At the DD-RSH-CAM with spin-orbit coupling level, orthorhombic ZnBe$_{2}$Si$_{3}$N$_{6}$ in C222 shows a calculated bandgap difference (lowest direct − fundamental, DD-RSH-CAM) of 0.20 eV.
According to DD-RSH-CAM with spin-orbit coupling, triclinic AuPS$_{4}$ in P-1 has a calculated bandgap difference (lowest direct − fundamental, DD-RSH-CAM) of 0.46 eV.